compound  case  functional  remark  electron affinity [eV]
PbSnO₂  two-dimensional crystal  HSE06  -  1.89
SnAs₂Se₂Te₂  two-dimensional crystal  HSE06  doubtful  4.29